Calculated properties

hybrid DFT (HSE06) gives V_O near the a-HfO$_{2}$/a-InGa$_{3}$Zn$_{2}$O$_{8}$ interface (d = 2.0 Å from interface 1 into a-HfO$_{2}$, first shell 3 Hf / 1 Zn) (remark: one site in one model; includes a wider rearrangement of the stack; a charge may be bound only by the small cell; a lower structure may be missing; this method missed its lab check) an effective correlation energy U_eff at charge state +1 of -1.19 eV.